DFT results

MgLaPdSi2 (I-4m2) / mBEEF / energy of formation -0.8 eV/atom
Ca2OsO6 (P-3) / MACE-MPA-0 (machine-learned potential) / energy of formation -2.0 eV/atom
Rb2KIrCl6 (I4/m) / GGA-PBEsol / energy of formation -1.4 eV/atom
ordered HfS0.5SeTe0.5 (P3m1) / LDA (remark: doubtful: it includes the strain energy of another functional's geometry) / energy of formation -1.3 eV/atom
ordered BeZnSe1.5Te0.5 (R3m) / rSCAN / energy of formation -0.7 eV/atom
SrCu2SiSe4 (I-42m) / r2SCAN+rVV10 / energy of formation -0.8 eV/atom
La2Zn3Cd (P-6m2) / PET-OMat-S (machine-learned potential) / energy of formation -0.4 eV/atom
SrMgZn5 (I-4m2) / GGA-PBEsol / energy of formation -0.2 eV/atom
Hg3S2Se (R3m) / GGA-PBEsol / energy of formation -0.2 eV/atom
Ca2SnGeAs4 (I-4) / r²SCAN / energy of formation -0.6 eV/atom
NbRh3In2 (P4/mmm) / WC (remark: doubtful: it includes the strain energy of another functional's geometry) / energy of formation -0.4 eV/atom
SrCdNBr (R-3m) / PET-MAD-S 1.6+D3(BJ) (machine-learned potential) / energy of formation -1.0 eV/atom
AuGaSe2O8 (C2/m) / HSE / energy of formation -0.7 eV/atom
CaCu2Ga3 (P6/mmm) / HSE (remark: doubtful: it includes the strain energy of another functional's geometry) / energy of formation -0.3 eV/atom
Li3IrO4 (Cmmm) / LDA (remark: not the ground state; doubtful) / energy of formation -1.8 eV/atom
ordered InTe0.5S0.5 (R3m) / r2SCAN+D3(BJ)-ATM / energy of formation -0.5 eV/atom